Computed values

DFT-LDA predicts that CaCdAl₈O₁₄ (C2) has an E_f of -3.23 eV/atom.
GGA-PBEsol predicts that Ba2MgB2O6 (C2/m) has an E_f of -2.85 eV/atom.
MS2 predicts that TiCu₂Pt (P4mm) (remark: doubtful: it includes the strain energy of another functional's geometry) has an E_f of -0.31 eV/atom.
OFR2 gives InGaAl₂N₃As (Pm) an E_f of -0.47 eV/atom.
vdW-DF-cx predicts that HfZrIr4Ga2 (Cmmm) (remark: doubtful: it includes the strain energy of another functional's geometry) has an E_f of -0.81 eV/atom.
PET-OMat-S (machine-learned potential) gives Ta4CuAg2 (Cmmm) an E_f of 0.27 eV/atom.
r²SCAN gives GaB₂NAs₂ (P3m1) an E_f of -0.27 eV/atom.
r²SCAN predicts that Pt₇Sn (Fm3̄m) has an E_f of -0.19 eV/atom.
LAK gives Hf₄ZnCu (P4/mmm) an E_f of -0.16 eV/atom.
r²SCAN+SOC gives SrYPtGa (Amm2) an E_f of -0.80 eV/atom.
rev-vdW-DF2 predicts that HfTi₂In₃ (P3̄m1) (remark: doubtful: it includes the strain energy of another functional's geometry) has an E_f of -0.01 eV/atom.
r²SCAN+rVV10 gives hexagonal VSi₂ (remark: doubtful: it includes the strain energy of another functional's geometry) an E_f of -0.49 eV/atom. Experiment gives VSi2 (P6222) a formation enthalpy of -30 kcal/mol (298 K).
PET-OMAD-S (machine-learned potential) gives ordered PbGe₀.₅Sn₀.₅ (R3̄m) an E_f of 0.20 eV/atom.
BLYP predicts that Nb₂Cu₃Ag (P6̄m2) (remark: doubtful: it includes the strain energy of another functional's geometry) has an E_f of 0.13 eV/atom.
PET-MAD-S 1.6 (machine-learned potential) predicts that MgPb₄Se₃S₂ (Immm) has an E_f of -0.82 eV/atom.
HSE predicts that NaPt₂S₃ (R3̄m) has an E_f of -0.77 eV/atom.
GGA-PBEsol gives Ga₅AlSb₆ (R3) an E_f of -0.11 eV/atom.
BLYP gives BaPtZn₂Ge (I4mm) an E_f of -0.61 eV/atom.
HSE gives Sn₃Si₂C₃ (Fmm2) an E_f of 0.72 eV/atom.
r²SCAN predicts that TiTa₂V₃N₆ (P3m1) has an E_f of -1.33 eV/atom.
r²SCAN+SOC predicts that AgCu2SbTe4 (I-42m) (remark: doubtful: it includes the strain energy of another functional's geometry) has an E_f of -0.08 eV/atom.
vdW-DF-C09 gives CsNaHgTe₂ (I4̄m2) an E_f of -0.85 eV/atom.
r²SCAN+D3(BJ)-ATM predicts that Ba4Si2Se3S5 (P1) has an E_f of -1.87 eV/atom.
DFT-LDA predicts that ordered TiS₁.₅Te₀.₅ (P3m1) (remark: doubtful: it includes the strain energy of another functional's geometry) has an E_f of -1.24 eV/atom.